Computed values

formula & symmetry & system & functional & remark & result \\
\hline
CdCl2-type nickel diiodide & - & neutral missing I atom, 24-site supercell & rev-vdW-DF2 & - & net spin magnetisation per cell 1.038 μ_B; largest atomic spin magnetic moment 1.161 μ_B \\
vulcanite (copper(II) telluride) & - & freestanding sheet, 3L & PBE+D3(BJ) & - & ⟨dNN⟩ 2.588 Å; thickness between the outermost atoms 17.46 Å; average interlayer spacing 6.779 Å \\
orthorhombic chromium orthovanadate & Cmcm & Hf dopant on a vanadium site, with 25% hafnium & DFT-r2SCAN & - & net spin magnetisation per cell 11 μ_B; largest atomic spin magnetic moment 2.727 μ_B \\
ordered InP0.5As0.5 & P3m1 & (11-20) slab, 6.4 Å thick layer & WC & doubtful: it includes the strain energy of another functional's geometry & specific surface energy 0.60 J/m^2 \\
In2TeSe & P63mc & - & MACE-MPA-0+D3(BJ) (machine-learned potential) & - & bulk elastic modulus 25 GPa \\
HfZrTi2N4O2 & P1 & - & DFT-PBE & - & ρ_calc 6.407 g/cm3; ⟨dNN⟩ 1.964 Å; a-axis length 5.261 Å; b lattice parameter 5.293 Å; lattice parameter c 5.666 Å; mean interatomic distance between zirconium and its 6 nearest neighbouring atoms 2.204 Å \\
PdNiGeSi & Pmn21 & (100) slab, 6.7 Å thick layer & PET-OMat-S (machine-learned potential) & - & specific surface energy 1.20 J/m^2 \\
NaCl-type strontia & - & (001) slab, 10.4 Å thick layer & LAK & doubtful: it includes the strain energy of another functional's geometry & specific surface energy 0.64 J/m^2 \\